Calculated properties

Q: What does ωB97M-V//ωB97X-D3(BJ) give for the protonolysis reaction Pt(CH3O)Cl(CO)2(g) + CH3OH(g) → Pt(CH3O)2(CO)2(g) + HCl(g) (remark: this method missed its lab check on activation energies; a lower saddle may exist)?
A: The singlet TS enthalpy at 298 K with respect to the isolated reactants (step 1 of 2) is 51.1 kJ/mol.

Task: estimate the PW6B95-D3(BJ)//ωB97X-D3(BJ) result for the gas-phase ligand exchange RhCl3 + BBr3 → RhBrCl2 + BBr2Cl (remark: not checked against measurements; a ground state's spin is unsure; a lower saddle may exist).
Answer: singlet TS enthalpy at 298 K with respect to the isolated reactants (step 2 of 2) -89.5 kJ/mol

Task: estimate the r²SCAN-D4//ωB97X-D3(BJ) result for the gas-phase ligand exchange Co(EtCp)2 + AlH3 → CoH(EtCp) + AlH2(EtCp) (remark: not checked against measurements).
Answer: doublet-path TS enthalpy at 298 K, elementary step 2 of 2, from separated reactants -46.3 kJ/mol

Q: What does ωB97M-V//ωB97X-D3(BJ) give for the gas-phase protolysis Ru(C2H5)Cp(CO)2 + HBr → RuCpBr(CO)2 + C2H6 (remark: this method missed its lab check on activation energies)?
A: The singlet TS enthalpy at 298 K with respect to the isolated reactants (step 1 of 2) is 61.9 kJ/mol.

Q: What does PBE0-D3(BJ)//ωB97X-D3(BJ) give for the gas-phase reaction Ru(cyclo[CHCHCHCHN])(EtCp) + Si(NH2)4 → Ru(cyclo[CHCHCHCHN])(NH2) + Si(NH2)3(cyclo[C(CH2CH3)CHCHCHCH]) (second reactant: a molecular model of an amino group; surface modeled: silicon nitride) (remark: not checked against measurements)?
A: The singlet TS enthalpy at 298 K with respect to the isolated reactants (step 1 of 2) is 259.4 kJ/mol.

Q: What does PW6B95-D3(BJ)//ωB97X-D3(BJ) give for the metathesis reaction ReF6 + BH3 → ReHF5 + BH2F in the gas phase (remark: not checked against measurements; strong spin-orbit coupling is left out)?
A: The doublet-path TS enthalpy at 298 K, elementary step 2 of 2, from separated reactants is -44.2 kJ/mol.

Task: estimate the r²SCAN-D4//ωB97X-D3(BJ) result for the metathesis reaction WO(CH3)3F + Al(CH3)3 → WO(CH3)4 + Al(CH3)2F in the gas phase (remark: not checked against measurements; a lower saddle may exist).
Answer: singlet TS enthalpy at 298 K with respect to the isolated reactants (step 2 of 2) -9.3 kJ/mol

Task: estimate the r²SCAN-D4//ωB97X-D3(BJ) result for the ligand-exchange reaction Mo(C3H5)(C5H5)(CO)2 + BCl3 → MoCl(C5H5)(CO)2 + BCl2CH2CHCH2 in the gas phase (remark: not checked against measurements).
Answer: singlet TS enthalpy at 298 K with respect to the isolated reactants (step 1 of 2) 58.2 kJ/mol

Q: What does CCSD(T)//ωB97X-D3(BJ) give for the gas-phase oxidative addition Ir(acac) + CH4 → IrH(acac)(CH3) (acac: acetylacetonate) (remark: the same calculation in ωB97M-V missed its lab check on activation energies; its basis overbinds saddles with such heavy atoms, so the barrier is probably too low)?
A: The singlet TS enthalpy at 298 K with respect to the isolated reactants (step 2 of 2) is -86.5 kJ/mol.

Task: estimate the r²SCAN-D4//ωB97X-D3(BJ) result for the insertion channel of the gas-phase SiCl2 + VOCl3 reaction leading to VO(SiCl3)Cl2 (remark: the same calculation in ωB97M-V missed its lab check on activation energies; part of the path wasn't followed, so the barrier may be higher).
Answer: H(TS) − ΣH(isolated reactants) at 298 K for the singlet path -6.2 kJ/mol